DFT results

We ran r2SCAN+rVV10 on tetrakis(dimethylamido)hafnium adsorbed on a full inhibitor layer of 1-octanethiol (bound by OctSH → C8H17S* + ½ H2; 6.1 per nm²), less one molecule per cell, on bare W(110) (1.48 nm² cell) and found that its d_min(Hf_molecule–H_inhibitor) is 3.36 Å, its h(Hf) of the precursor above the uppermost heavy atom of the unperturbed layer is 3.5 Å and its total Bader charge of the adsorbed molecule is 0.01 e.
When tetrakis(dimethylamido)hafnium adsorbed on a full inhibitor layer of isopropanol (bound by iPrOH → C3H7O* + ½ H2; 3.4 per nm²), less one molecule per cell, on bare Cu(111) (1.48 nm² cell) is calculated with r2SCAN+rVV10, the d_min(Hf_molecule–H_inhibitor) is 2.98 Å, the h(Hf) of the precursor above the uppermost heavy atom of the unperturbed layer is 2.2 Å and the total Bader charge of the adsorbed molecule is -0.01 e.
We ran r2SCAN+rVV10 on HfCl4 adsorbed on a full inhibitor layer of (dimethylamino)trimethylsilane (bound by SiMe3(NMe2) + H* → SiC3H9* + C2H7N; 3.1 per nm²) on hydroxylated m-HfO2(-111) (2.3 terminal OH/nm², 2.3 bridging OH/nm²) (cell footprint 1.31 nm²) and found that its d_min(Hf_molecule–H_inhibitor) is 3.23 Å, its h(Hf) of the precursor above the uppermost heavy atom of the unperturbed layer is 2.9 Å and its total Bader charge of the adsorbed molecule is 0.00 e.
We ran r2SCAN+rVV10 on tetrakis(dimethylamido)hafnium adsorbed on a full inhibitor layer of bis(dimethylamino)dimethylsilane (bound by SiMe2(NMe2)2 + H* → SiC4H12N* + C2H7N; 2.8 per nm²) on OH-terminated wz-CoO(0001), 5.7 bridge-bonded OH per nm², a model for cobalt's native oxide (cell footprint 1.40 nm²) and found that its d_min(Hf_molecule–H_inhibitor) is 3.24 Å, its h(Hf) of the precursor above the uppermost heavy atom of the unperturbed layer is 3.7 Å and its total Bader charge of the adsorbed molecule is 0.01 e.
We ran r2SCAN+rVV10 on tetrakis(dimethylamido)hafnium adsorbed on a full inhibitor layer of 1-octanethiol (bound by OctSH → C8H17S* + ½ H2; 5.7 per nm²) on bare (0001) face of ruthenium (cell footprint 1.57 nm²) and found that its d_min(Hf_molecule–H_inhibitor) is 3.37 Å, its h(Hf) of the precursor above the uppermost heavy atom of the unperturbed layer is 4.1 Å and its total Bader charge of the adsorbed molecule is 0.02 e.
We ran r2SCAN+rVV10 on HfCl4 adsorbed on a full inhibitor layer of butanethiol (bound by BuSH → C4H9S* + ½ H2; 5.0 per nm²) on molybdenum (110) surface with an ordered (2×1) oxygen adlayer in three-fold hollows at half-monolayer coverage (cell footprint 1.82 nm²) and found that its d_min(Hf_molecule–H_inhibitor) is 2.87 Å, its h(Hf) of the precursor above the uppermost heavy atom of the unperturbed layer is 1.5 Å and its total Bader charge of the adsorbed molecule is 0.00 e.
When tetrakis(dimethylamido)hafnium adsorbed on a full inhibitor layer of aniline (bound by aniline → C6H6N* + H*; 2.7 per nm²) on bare amorphous Al2O3 (1.11 nm² cell) is calculated with r2SCAN+rVV10 (remark: one patch of a glass that a learned potential made), the d_min(Hf_molecule–H_inhibitor) is 3.17 Å, the h(Hf) of the precursor above the uppermost heavy atom of the unperturbed layer is 0.4 Å and the total Bader charge of the adsorbed molecule is -0.01 e.